First-principles data

Compound, System, Theory, Remark, "Vertical transition level relative to the valence band maximum of In0.5Ga0.5As, q = -1 → -2 [eV]", "E(q = -2, geometry of q = -1) − E(q = -2, relaxed geometry) [eV]", Configuration coordinate displacement ΔQ for the -1/-2 transition [amu^½ Å]
V_As defect in the interface region of Al2O3 on In0.5Ga0.5As(110), "7.1 Å into the In0.5Ga0.5As from interface 1, the upper (110) face of In0.5Ga0.5As against Al2O3, site bonded to 2 Ga + 2 In", HSE06, one site in one model; one charge is only metastable; includes a wider rearrangement of the stack; this method missed its lab check; includes rebonding, 1.33, 0.19, 14.6